According to r²SCAN+U, a randomly mixed alloy of Ni0.25Mg1.75GeO4 (Fd-3m) has a mean abs. μ_spin in Ni spheres of 1.69 μ_B.
According to HSE06, the V_{O}-V_{O} complex in beta-Ga2O3 (C2/m) has a complex binding energy (EF = Ev + Eg/2, energy cost of separating the pair) of -0.82 eV, a complex binding energy (n-type limit, EF = Ec, energy cost of separating the pair) of 0.14 eV and a complex binding energy (neutral pair from neutral constituents, energy cost of separating the pair) of 0.14 eV.
According to r2SCAN, tetragonal Ba2CaZn2 (P4/mbm) has a cohesive energy of the solid of 1.92 eV atom⁻¹, a density of states at the Fermi level of 0.73 per eV per atom, an unenhanced Sommerfeld coefficient γ of 8.60 mJ/(mol K²) and a crystallographic density Dx of 4.01 g cm⁻³.
At the r2SCAN level, tetragonal CrMnFeGe (I-4m2) shows a μ0M of 0.60 T and a spin polarisation at the Fermi level of -69 %.
At the DD-RSH-CAM level, the point defect H_{i} in orthorhombic Ge2SeS (Pmc21) shows a transition level (+/-) above Ev of 0.83 eV and a transition level (+/-) below Ec of 0.68 eV.
According to r²SCAN with spin–orbit coupling, rhombohedral AlCrV2O6 (R3) has a MAE per unit volume of -0.35 MJ/m³ and an anisotropy energy E_ani of -0.069 meV per magnetic atom.
At the r²SCAN with spin–orbit coupling level, orthorhombic VAlB (Cmcm) shows a MAE per unit volume of 0.056 MJ/m³.
At the r2SCAN level, the 197Au nuclear gamma resonance (NGR) spectrum of hexagonal AcAuZn (P63/mmc) shows a QS(Au) of 3.86 mm/s, an EFG Vzz (Au) of 36.4 ×10²¹ V/m² and an electric field gradient asymmetry η at the gold nucleus of 0.00.